Computed values

[r2SCAN] AgBa8Rh2 (C2/m, No. 12): EFG V_zz (Rh) = 7.07 ×10²¹ V/m², rhodium electric field gradient (EFG) asymmetry parameter = 0.77, EFG V_zz (Ag) = 7.57 ×10²¹ V/m², silver electric field gradient (EFG) asymmetry parameter = 0.38
[r2SCAN] Mg4RuPtSi2 (P-6m2): EFG V_zz (Pt) = 12.4 ×10²¹ V/m², platinum electric field gradient (EFG) asymmetry parameter = 0.00
[r2SCAN] PtYZn3 (P21/m, No. 11): EFG V_zz (Pt) = -8.77 ×10²¹ V/m², platinum electric field gradient (EFG) asymmetry parameter = 0.08
[r2SCAN] IrNi2Sr (R-3m, No. 166): EFG V_zz (Ir) = 14.2 ×10²¹ V/m², iridium electric field gradient (EFG) asymmetry parameter = 0.00, absolute value of eQV_zz/h at the iridium nucleus = 279 MHz, highest Ir NQR frequency = 140 MHz
[r2SCAN] Al2BGdOs2 (P4/mmm, No. 123): EFG V_zz (Os) = -21.1 ×10²¹ V/m², osmium electric field gradient (EFG) asymmetry parameter = 0.94
[r2SCAN] Sr2PtCu3Sb4 (P-4m2): EFG V_zz (Pt) = -0.77 ×10²¹ V/m², platinum electric field gradient (EFG) asymmetry parameter = 0.00
[r2SCAN] AgAu2Mg (Pmmn, No. 59): EFG V_zz (Au) = -6.62 ×10²¹ V/m², gold electric field gradient (EFG) asymmetry parameter = 0.13, absolute value of eQV_zz/h at the gold nucleus = 87.5 MHz, highest Au NQR frequency = 43.9 MHz
[r2SCAN] AuIrO8S2 (C2/m, No. 12): EFG V_zz (Au) = -20.9 ×10²¹ V/m², gold electric field gradient (EFG) asymmetry parameter = 0.35, absolute value of eQV_zz/h at the gold nucleus = 276 MHz, highest Au NQR frequency = 141 MHz, EFG V_zz (Ir) = 6.48 ×10²¹ V/m², iridium electric field gradient (EFG) asymmetry parameter = 0.10
[r2SCAN] Li2O6OsTi (R3, No. 146): EFG V_zz (Os) = 9.48 ×10²¹ V/m², osmium electric field gradient (EFG) asymmetry parameter = 0.29
[r2SCAN] AgGa4Ir (Cmmm, No. 65): EFG V_zz (Ir) = 11.0 ×10²¹ V/m², iridium electric field gradient (EFG) asymmetry parameter = 0.72, absolute value of eQV_zz/h at the iridium nucleus = 216 MHz, highest Ir NQR frequency = 117 MHz
[r2SCAN] Ba3Pt3Sr (R-3, No. 148): EFG V_zz (Pt) = -13.9 ×10²¹ V/m², platinum electric field gradient (EFG) asymmetry parameter = 0.62
[r2SCAN] AuTaZn2 (P4mm, No. 99): EFG V_zz (Au) = -6.08 ×10²¹ V/m², gold electric field gradient (EFG) asymmetry parameter = 0.00
[r2SCAN+U] NiO4Pt (Cmmm, No. 65): EFG V_zz (Ni) = -0.86 ×10²¹ V/m², nickel electric field gradient (EFG) asymmetry parameter = 0.24, absolute value of eQV_zz/h at the nickel nucleus = 3.36 MHz, highest Ni NQR frequency = 1.70 MHz
[r2SCAN] AuSb2 (Pa-3): EFG V_zz (Au) = -1.28 ×10²¹ V/m², gold electric field gradient (EFG) asymmetry parameter = 0.00, absolute value of eQV_zz/h at the gold nucleus = 16.9 MHz, highest Au NQR frequency = 8.46 MHz
[r2SCAN] ordered Cs0.5Rb1.5HgSn (Pm, No. 6): EFG V_zz (Hg) = -60.6 ×10²¹ V/m², mercury electric field gradient (EFG) asymmetry parameter = 0.34
[r2SCAN] L10 VIr (P4/mmm): EFG V_zz (Ir) = 10.4 ×10²¹ V/m², iridium electric field gradient (EFG) asymmetry parameter = 0.04
[r2SCAN] Cu2IrNiSc4 (R-3m, No. 166): EFG V_zz (Ir) = -2.01 ×10²¹ V/m², iridium electric field gradient (EFG) asymmetry parameter = 0.00, absolute value of eQV_zz/h at the iridium nucleus = 39.7 MHz, highest Ir NQR frequency = 19.9 MHz
[r2SCAN] N3OsSr3 (P63/m, No. 176): EFG V_zz (Os) = 31.1 ×10²¹ V/m², osmium electric field gradient (EFG) asymmetry parameter = 0.00
[r2SCAN+U] O6Sr2TaV (P21/c, No. 14): EFG V_zz (Sr) = -1.68 ×10²¹ V/m², strontium electric field gradient (EFG) asymmetry parameter = 0.26, absolute value of eQV_zz/h at the strontium nucleus = 12.4 MHz, highest Sr NQR frequency = 2.06 MHz, EFG V_zz (Ta) = -11.5 ×10²¹ V/m², tantalum electric field gradient (EFG) asymmetry parameter = 0.54
[r2SCAN+rVV10] IrLa8Pt3Te4 (R-3m, No. 166): EFG V_zz (Ir) = -4.59 ×10²¹ V/m², iridium electric field gradient (EFG) asymmetry parameter = 0.00, absolute value of eQV_zz/h at the iridium nucleus = 90.5 MHz, highest Ir NQR frequency = 45.2 MHz, EFG V_zz (Pt) = -4.72 ×10²¹ V/m², platinum electric field gradient (EFG) asymmetry parameter = 0.62
[r2SCAN] VPt6Ag (P4/mmm): EFG V_zz (V) = -0.59 ×10²¹ V/m², absolute value of eQV_zz/h at the vanadium nucleus = 0.748 MHz, highest V NQR frequency = 0.160 MHz
[r2SCAN+rVV10] PuNI (P4/nmm): EFG V_zz (N) = -0.65 ×10²¹ V/m², nitrogen electric field gradient (EFG) asymmetry parameter = 0.54, absolute value of eQV_zz/h at the nitrogen nucleus = 0.322 MHz, highest N NQR frequency = 0.285 MHz, EFG V_zz (I) = -1.20 ×10²¹ V/m², iodine electric field gradient (EFG) asymmetry parameter = 0.19
[r2SCAN] Au2In4Pt (P-1, No. 2): EFG V_zz (Pt) = -15.9 ×10²¹ V/m², platinum electric field gradient (EFG) asymmetry parameter = 0.55, EFG V_zz (Au) = -27.1 ×10²¹ V/m², gold electric field gradient (EFG) asymmetry parameter = 0.05, absolute value of eQV_zz/h at the gold nucleus = 359 MHz, highest Au NQR frequency = 179 MHz
[r2SCAN] Ca2Pt3Sb (R-3m, No. 166): EFG V_zz (Pt) = -18.7 ×10²¹ V/m², platinum electric field gradient (EFG) asymmetry parameter = 0.50